{"formula": "RbNaH2O2", "sg": "Pm", "case": "neutral O vacancy (6-fold site), 36-atom cell", "xc": "DFT-PBEsol", "computed widest gap near the Fermi level [eV]": 2.391, "computed gap between filled and empty levels [eV]": 2.391}